Calculated properties

| Formula | Symmetry | Case | Theory | Remark | Formation energy E_f [eV] |
|---|---|---|---|---|---|
| AuCu3Sn4 | P-3m1 | neutral Sn vacancy (site 2 of 4), 48-atom cell, from the pure elements | HSE06 | doubtful: it includes the strain energy of another functional's geometry | 1.4 |
| RhPdIn2 | No. 123 | Pd_In^×, 32-atom host supercell, chemical potentials taken from the elemental phases | HSE06 | doubtful: it includes the strain energy of another functional's geometry | 0.2 |
| Ga6Ge5 | R-3c | neutral Ge vacancy (6-fold site), 44-atom cell, Ga-rich | SCAN | doubtful: it includes the strain energy of another functional's geometry | 1.4 |
| MnPt5 | No. 12 | Pt_Mn^×, Mn-rich environment, 36 atoms per supercell | MACE-MPA-0 (machine-learned potential) | - | 1.3 |
| Mg2Pd | No. 141 | Va_Mg^× (14-fold site), Mg-rich environment, 48 atoms per supercell | r²SCAN | - | 1.7 |
| Ta4NbWP6 | No. 44 | Va_P^× (next to 2 Nb, 3 Ta and 1 W), 36-atom host supercell, chemical potentials taken from the elemental phases | PBEsol | - | 4.5 |
| double perovskite LiLa2RuO6 | - | La_Ru^×, 40-atom host supercell, chemical potentials taken from the elemental phases | BLYP | not the ground state; doubtful: it includes the strain energy of another functional's geometry | 0.5 |
| YCoGe | P4/nmm | neutral Co-on-Y antisite, 24-atom cell, from the pure elements | N12 | doubtful: it includes the strain energy of another functional's geometry | 3.2 |
| Ta4InC2As | No. 187 | Va_In^×, 32-atom host supercell, chemical potentials taken from the elemental phases | HSE06 | doubtful: it includes the strain energy of another functional's geometry | 2.1 |
| aluminium selenide | No. 109 | Va_Se^× (2-fold site), Al-rich environment, 30 atoms per supercell | PET-OMat-S (machine-learned potential) | - | 1.7 |
| Y3Sn7 | No. 65 | Va_Sn^× (site 3 of 4), Y-rich environment, 30 atoms per supercell | OFR2 | doubtful: it includes the strain energy of another functional's geometry | 0.1 |
| WMo2VTe8 | P3m1 | neutral Mo vacancy (site 1 of 2), 36-atom cell, from the pure elements | r2SCAN+rVV10 | - | 3.9 |
| KNa2PO3S | No. 8 | Na_K^×, 32-atom host supercell, chemical potentials taken from the elemental phases | LDA | doubtful: it includes the strain energy of another functional's geometry | 0.7 |
| MgAl2GeN4 | Pm | neutral Mg-on-Ge antisite, 32-atom cell, from the pure elements | PBEsol | - | 2.4 |
| Cd5Zn3Se8 | P3m1 | neutral Se vacancy (site 4 of 8), 48-atom cell, from the pure elements | TM | doubtful: it includes the strain energy of another functional's geometry | 2.6 |
| Sn2GeSi9 | Pmm2 | neutral Si-on-Ge antisite, 48-atom cell, from the pure elements | r2SCAN+rVV10 | doubtful: it includes the strain energy of another functional's geometry | 0.0 |
| NiAuCu2Zn4 | No. 166 | Va_Zn^× (next to 3 Au, 4 Cu, 1 Ni and 6 Zn), 32-atom host supercell, chemical potentials taken from the elemental phases | r2SCAN+rVV10 | - | 1.1 |
| PtSeTe | No. 156 | Va_Se^× (site 4 of 5), 45-atom host supercell, chemical potentials taken from the elemental phases | r²SCAN | doubtful: it includes the strain energy of another functional's geometry | 1.6 |
| CsNa2H3 | No. 71 | Va_Cs^×, 30-atom host supercell, chemical potentials taken from the elemental phases | r2SCAN+D4 | - | 3.4 |
| Ag3Al5 | P2/m | neutral Al interstitial, 32-atom cell, Ag-rich | HSE06 | doubtful: it includes the strain energy of another functional's geometry | 2.7 |
| Mg2Pt9Ga | No. 123 | Ga_Mg^×, 24-atom host supercell, chemical potentials taken from the elemental phases | PBEsol | - | 0.5 |
| CaPt3P | No. 107 | Ca_i^×, 25-atom host supercell, chemical potentials taken from the elemental phases | PET-OMat-S (machine-learned potential) | doubtful: the cell, or its vacuum, may be too small for this result | 2.5 |
| YNi4Ga6 | No. 187 | Ni_Ga^× (12-fold site), 33-atom host supercell, chemical potentials taken from the elemental phases | r2SCAN+rVV10 | - | 0.6 |
| Ba2Tb2Co4O11 | Pmmm | neutral Co vacancy (6-fold site), 38-atom cell, from the pure elements | PBEsol | - | 1.4 |
| Hf4RhAu | No. 123 | Va_Hf^× (12-fold site), 24-atom host supercell, chemical potentials taken from the elemental phases | rev-vdW-DF2 | doubtful: it includes the strain energy of another functional's geometry | 3.4 |
| ScAlN2 | No. 25 | Va_N^× (site 6 of 6), 48-atom host supercell, chemical potentials taken from the elemental phases | HSE06 | doubtful: it includes the strain energy of another functional's geometry | 4.4 |
| cesium nickel tribromide | No. 194 | Va_Ni^×, 30-atom host supercell, chemical potentials taken from the elemental phases | PET-OMat-S (machine-learned potential) | - | 1.3 |
| Pd15AuIn4 | P4/mmm | neutral Au-on-In antisite (site 2 of 2), 40-atom cell, from the pure elements | MACE-MPA-0 (machine-learned potential) | - | 1.6 |
| Sr4MgZn3 | No. 25 | Mg_Sr^× (next to 7 Zn), 32-atom host supercell, chemical potentials taken from the elemental phases | r²SCAN | - | 0.6 |
| Al8P7As | No. 6 | As_i^×, 32-atom host supercell, chemical potentials taken from the elemental phases | PET-OMAD-S (machine-learned potential) | - | 3.5 |
| Co9B2Ge4 | No. 121 | Co_i^×, 30-atom host supercell, chemical potentials taken from the elemental phases | PBEsol | - | 1.1 |
| ZrNbAlC | P-6m2 | neutral C vacancy, 32-atom cell, from the pure elements | PET-OMAD-S (machine-learned potential) | - | 2.9 |